Compound	System	Functional	Remark	Shortest bond from adsorbate Si to surface W [Å]
trisilylamine adsorbed on bare W(110)	coverage 0.88 per nm², intact	vdW-DF2	partly dissociated, with a bond stretched by over 18%; at best metastable, as a reacted form is lower in r2SCAN+rVV10	2.59